First-principles data

The (101) surface of Ti3Ru2 (P4/mmm) (6.0 Å film) was studied in DFT (r2SCAN), where its surface energy equals 2.75 J/m².
Within DFT (r2SCAN), the (100) surface of Ta2Rh3 (Fdd2) (9.4 Å film) is found to have a surface energy of 2.54 J/m².